DFT results

wurtzite GeSi
functional: GFN1-xTB (tight binding)
energy relative to the I-4m2 structure: -407.3 meV/atom

orthorhombic CdHgSeTe (Pmm2, #25)
functional: GGA-PBE
energy relative to the I-4m2 structure: -5.91 meV/atom